Crystal, Space group, Theory, Remark, Top optical phonon [cm-1]
copper(II) thiocyanate, P-1, r²SCAN+rVV10, without LO-TO splitting, 2159
La3Re2O10, C2/m, r2SCAN, without LO-TO splitting, 794